DFT results

InGa2BSb4 (R3m) by DFT-HSE06 => density of states within about 0.2 eV of the Fermi level 0.037 states/eV per atom
CuNb2S5O (P1), +3% uniaxial strain along [010] by DFT-PBEsol => volume 20.8 Å³ per atom
SnSi7 (Cm), +1.6% biaxial strain in the (001) plane by evGW0@r2SCAN => calculated smallest direct gap 1.129 eV
Cs2SeCl4Br2 (I4/mmm) by DFT-PBEsol => bulk modulus 11 GPa